DFT results

PET-OMat-S (machine-learned potential) predicts that tetragonal BeAg₂SnSe₄ (I-4) (remark: without LO-TO splitting) has an ω_max(Γ) of 446 cm^-1.
PBEsol gives rhombohedral MnIr₂Al₄ (R-3m) (remark: without LO-TO splitting) an ω_max(Γ) of 378 cm^-1.
PBEsol gives monoclinic Na₂Cu₂CrTe₄ (C2/m) (remark: without LO-TO splitting) an ω_max(Γ) of 216 cm^-1.
PBEsol gives In2AlAs3 (P-3m1) (remark: without LO-TO splitting) an ω_max(Γ) of 228 cm^-1.